| Crystal | Symmetry | Case | Theory | Remark | Result |
|---|---|---|---|---|---|
| NaAlSeS | #5 | - | PET-OMat-S (machine-learned potential) | - | compression modulus 17 GPa |
| ordered AgGaS0.5Te1.5 | #5 | P = 4.5 GPa | DFT-HSE06 | - | distance from Ga to its farthest first-shell neighbor 2.580 Å; (V − V0)/V0 -8.079 % |
| BaEu3Zn2 | P4mm | - | DFT-PBEsol | - | stiffness matrix element C13 14.53 GPa; stiffness matrix element C33 27.55 GPa; stiffness matrix element C44 17.81 GPa; largest atomic spin magnetic moment 6.937 Bohr magnetons; Poisson's ratio (Hill) 0.214; longitudinal acoustic velocity (polycrystalline average) 2.579 km/s |
| black P | #64 | +1.5% shear deformation between [100] and [001] | DFT (LDA) | - | density of states within about 0.2 eV of the Fermi energy 0.052 states/eV per atom; strain energy per atom 1.006 meV/atom; shear stress σs 1.208 GPa |
| LiSrCuF6 | #149 | +0.75% uniaxial strain parallel to [1-100] | r²SCAN+D4 | - | largest atomic spin magnetic moment 1.238 Bohr magnetons; strain energy per atom 0.125 meV/atom; uniaxial stress (tension positive) 0.413 GPa |
| Zr3Sc3Ru2Pt4 | I4/mmm | - | DFT-PBEsol | - | density of states within about 0.4 eV of the Fermi energy 0.637 states/eV per atom |
| Ti2ZnGe3 | #38 | biaxial ε∥ = -1%, (100) plane | HSE12s | - | volume 15.3 Å³/atom |
| TiZnBi | #139 | +1.8% shear deformation between [110] and [001] | DFT-PBEsol | - | theoretical energy band gap 0.00 eV |
| YInSe2 | #166 | - | DFT-PBEsol | - | theoretical energy band gap 0.38 eV |
| RbAgO2 | Pmmm | - | DFT (LDA) | - | theoretical direct band gap 1.199 eV |
| chalcopyrite AgAlS2 | I-42d | +1.2% biaxial strain in the (110) plane | DFT-r2SCAN | - | strain perpendicular to the (110) plane -1.133 % |
| InAl2P2Sb | #119 | - | CAM-B3LYP | - | theoretical energy band gap 4.53 eV |
| ordered HgS0.75Te0.125Se0.125 | #6 | - | Stillinger-Weber (force field) | - | compression modulus 62 GPa |
| YInSc2B2N6 | #8 | - | DFT-PBEsol | - | volume 11.2 Å³/atom |
| Fe4Ga3 | #139 | keeping the Fe4Al3 lattice | DFT-PBEsol | - | lowest zone-center optical phonon frequency (negative if imaginary) 93.71 cm⁻¹ |
| ordered Zr0.25Ti0.75S2 | #166 | - | DFT-PBEsol | doubtful: the cell and its end members may not have kept one structure | mixing enthalpy with respect to Fd-3m TiS2 and Fd-3m ZrS2 10.21 meV/atom |